Simulation summary

| compound | case | functional | remark | E_ads before reaction (negative = bound) [eV] | overall reaction energy, from separated reactants to separated products [eV] | reaction energy ΔE, separated reactants → adsorbed products (before desorption) [eV] | desorption energy of the gas-phase product [eV] |
|---|---|---|---|---|---|---|---|
| strained Si(001)-2x1:Cl (+3.0% in-plane, negative for compression) | reaction H(g) + Cl* → HCl(g) (abstraction by a radical) at a surface Si atom, 2.51 nm² surface cell | HSE06-D3(BJ)//r²SCAN+rVV10 | not checked against measurements | -0.02 | -0.34 | -0.60 | 0.26 |